DFT results

ZnO (space group F-43m) by LDA (VWN) => direction-averaged hole mass mh (harmonic mean) 0.355 m₀ [observed: ZnO (wurtzite, P63mc): hole mass 0.59 m_e (single value)]
CuInW2O8 (space group #3), uniaxial strain ∥ [001]: +1% by GGA-PBE (remark: doubtful) => direction-averaged hole mass mh (harmonic mean) 2.814 m₀
ordered InP0.75As0.25 (space group #38) by LDA (remark: doubtful: the gap is so narrow that the bands may be inverted) => direction-averaged hole mass mh (harmonic mean) 0.060 m₀
Cd3SSeTe (space group #44), keeping the Hg3SSeTe lattice by TPSS => direction-averaged hole mass mh (harmonic mean) 0.202 m₀
InAlN2 (space group R3m), -0.8% uniaxial strain along [0001] by GGA-PBE => direction-averaged hole mass mh (harmonic mean) 0.317 m₀, strain energy Es 0.815 meV atom⁻¹, σ (uniaxial, tension positive) -2.347 GPa
Ga5BP6 (space group #8) by GGA-PBE => direction-averaged hole mass mh (harmonic mean) 0.254 m₀
CsMgF3 (space group #221) by GGA-PBE => direction-averaged hole mass mh (harmonic mean) 1.426 m₀
Ca2AsCl (space group #156) by PBE+D3 (remark: doubtful) => direction-averaged hole mass mh (harmonic mean) 0.992 m₀
ScCu2GaO4 (space group #164), at a pressure of 3 GPa by GGA-PBEsol (remark: doubtful) => direction-averaged hole mass mh (harmonic mean) 0.997 m₀
ordered Hf0.5Zr0.5O2 (space group #115), uniaxial strain ∥ [001]: +1% by r²SCAN => direction-averaged hole mass mh (harmonic mean) 1.317 m₀
NaAg2PS4 (space group #112) by r²SCAN => direction-averaged hole mass mh (harmonic mean) 1.053 m₀
SnGe3Se4 (space group Pm), +3% biaxial strain in the (001) plane, other dimensions held by rev-vdW-DF2 => direction-averaged hole mass mh (harmonic mean) 0.593 m₀, strain energy Es 11.01 meV atom⁻¹, average in-plane stress (tensile positive) 2.292 GPa